Compound; System; Theory; Remark; Result
gas-phase dissociative electron attachment e⁻ + GaH(OEt) → Ga(OEt) + H⁻; -; ωB97M-V//ωB97X-D3(BJ); not checked against measurements; thermodynamic threshold energy at 0 K 0.24 eV
oxygen vacancy near the a-HfO2/a-In3GaZn2O8 interface; 0.5 Å into the amorphous In3GaZn2O8 from interface 2, total charge +1, reaction: H in the O vacancy → the vacancy + H on a nearby anion; HSE06 + transition-state theory with a kT/h prefactor; "one path at one site in one model; not checked against measurements"; "common logarithm of the forward rate coefficient in s⁻¹, with zero-point correction, at 125 °C -4.3; common logarithm of the forward rate coefficient in s⁻¹, with zero-point correction, at 400 °C 3.0"
SiMe3(OMe) adsorbed on Mo(110), with half a layer of O in threefold hollows (2×1); coverage 0.89 per nm², intact; RPA@PBEsol//r2SCAN+rVV10; "not checked against measurements; at best metastable, as a reacted form is lower in r2SCAN+rVV10"; E_slab+ads − E_slab − E_ads,free -0.67 eV
second transition state in the aqueous oxidation of the Si-Si bond of Si(OH)-Si at a corner of a ten-atom cage cut from silicon and capped with H, as on a (111) face (a cluster model of silicon) by H2O2; "3 further explicit waters, etchant at 1 mol/L, multistep oxidation; at this point: H transfer"; B3LYP-D4/C-PCM; -; "d(Si–Si) for the bond to the leaving group 2.512 angstrom; magnitude of the imaginary frequency ν‡ 515 cm^-1"
the gas-phase dissociative ionization e⁻ + GaClI2 → GaI2 + Cl⁺ + 2 e⁻; -; PBE0-D3(BJ)//ωB97X-D3(BJ); not checked against measurements; thermodynamic threshold energy at 0 K 16.88 eV
an O vacancy near the interface of amorphous HfO2 on amorphous InGa3Zn2O8; 0.7 Å into the amorphous InGa3Zn2O8 from interface 1, total charge +2, reaction: H in the O vacancy + H on a nearby anion → the vacancy + H2; HSE06 hybrid DFT; "one path at one site in one model; the H2 is bound to the site; the end is hardly a minimum; not checked against measurements"; E_TS − E_FS 0.02 eV
the reaction CH3NCH* → CH3N* + CH* on N/Ti-terminated TiN(100); -; optB88-vdW//rev-vdW-DF2; the same calculation in rev-vdW-DF2 missed its lab check; barrier height from the adsorbed reactant to the transition state 1.68 eV
Ir self-diffusion along the coincidence interface of Ir(111) with N-terminated TiN(111); domain-matched at 16:13 surface unit cells, 13.9° twist, TiN carrying strains of 0.8% and 0.8%; RPBE; "the same calculation in r2SCAN missed its lab check; an idealized interface"; "[-101] diffusion activation energy, migration plus any defect formation 1.76 eV; [1-21] diffusion activation energy, migration plus any defect formation 1.76 eV; change in diffusion activation energy from bulk to boundary (direction of lowest activation energy) -2.31 eV"